Q: What does HSE06 give for Hf2Cr3Pt (R-3m)?
A: The wavenumber of the lowest-lying optical phonon at the Brillouin zone centre (negative if imaginary) is 101.0 cm^-1.

Task: estimate the r²SCAN+D3(BJ) result for C2HgN2 (I-42d).
Answer: wavenumber of the lowest-lying optical phonon at the Brillouin zone centre (negative if imaginary) 33.89 cm^-1

Task: estimate the MACE-MPA-0 (machine-learned potential) result for Al3N2As (P3m1).
Answer: wavenumber of the lowest-lying optical phonon at the Brillouin zone centre (negative if imaginary) 38.14 cm^-1

Task: estimate the PBEsol result for SrZnO2 (R-3m).
Answer: wavenumber of the lowest-lying optical phonon at the Brillouin zone centre (negative if imaginary) 117.5 cm^-1

Q: What does SevenNet-0 (machine-learned potential) give for TiW2Sn (Ama2)?
A: The wavenumber of the lowest-lying optical phonon at the Brillouin zone centre (negative if imaginary) is 67.37 cm^-1.

Task: estimate the r²SCAN+D3(BJ) result for HfZrTiS6 (Cm).
Answer: wavenumber of the lowest-lying optical phonon at the Brillouin zone centre (negative if imaginary) 45.01 cm^-1

Q: What does PBEsol give for NbRuSi (P-6m2)?
A: The wavenumber of the lowest-lying optical phonon at the Brillouin zone centre (negative if imaginary) is 131.9 cm^-1.

Q: What does PBEsol give for AgBSe2 (I-42d)?
A: The wavenumber of the lowest-lying optical phonon at the Brillouin zone centre (negative if imaginary) is 22.36 cm^-1, the mean clamped-ion dielectric constant is 9.400, the n_avg (long-wavelength limit, mean over directions) is 3.066 and the double refraction (n_e − n_o) is -0.141.

Q: What does HSE06 give for TaNb2Cr2Mo (Cmmm)?
A: The wavenumber of the lowest-lying optical phonon at the Brillouin zone centre (negative if imaginary) is 77.20 cm^-1.

Task: estimate the PBEsol result for RbBiSeTe (R3m).
Answer: wavenumber of the lowest-lying optical phonon at the Brillouin zone centre (negative if imaginary) 54.84 cm^-1

Task: estimate the GAM result for V2Sn (I4/mmm) (-1% equibiaxial strain in (100)).
Answer: wavenumber of the lowest-lying optical phonon at the Brillouin zone centre (negative if imaginary) 201.8 cm^-1

Task: estimate the LDA result for WZ InP (-2.4% [11-20] uniaxial strain).
Answer: wavenumber of the lowest-lying optical phonon at the Brillouin zone centre (negative if imaginary) 49.58 cm^-1

Q: What does PBEsol give for CaSnSeO6 (P312)?
A: The wavenumber of the lowest-lying optical phonon at the Brillouin zone centre (negative if imaginary) is 124.6 cm^-1, the mean clamped-ion dielectric constant is 3.755, the n_avg (long-wavelength limit, mean over directions) is 1.938 and the double refraction (n_e − n_o) is -0.206.

Task: estimate the PET-OMat-S (machine-learned potential) result for Y2InN (P6_3/mmc).
Answer: wavenumber of the lowest-lying optical phonon at the Brillouin zone centre (negative if imaginary) 47.84 cm^-1

Task: estimate the PBEsol result for Pb4SSe2Te (Cmmm).
Answer: wavenumber of the lowest-lying optical phonon at the Brillouin zone centre (negative if imaginary) 31.20 cm^-1

Q: What does PET-OMat-S (machine-learned potential) give for WTi2C2Si (P6_3/mmc)?
A: The wavenumber of the lowest-lying optical phonon at the Brillouin zone centre (negative if imaginary) is 59.01 cm^-1.